Computed values

formula, system, functional, remark, result
bare (100) face of TiN, "MoCl5 adsorbed on a full inhibitor layer of butylamine (bound by BuNH2 → C4H10N* + ½ H2; 5.6 per nm²), less one molecule per cell,, 1.78 nm² surface unit cell, gas-phase pressure of 10 Pa", transition-state theory on r2SCAN+rVV10, not checked against measurements; with estimated vibrations, "log10 θeq of the intact molecule at 400 °C, neglecting reactions 0.0"
amorphous HfO2 with 6.7 OH per nm², "HfCl4 adsorbed on a full inhibitor layer of dichlorodimethylsilane (bound by SiMe2Cl2 + H* → SiC2H6Cl* + HCl; 3.3 per nm²), less one molecule per cell,, 1.19 nm² cell, gas at 10 Pa", transition-state theory on optB88-vdW//r2SCAN+rVV10, not checked against measurements; one patch of a glass that a learned potential made; with estimated vibrations, "log10 θeq of the intact molecule at 250 °C, neglecting reactions -3.4"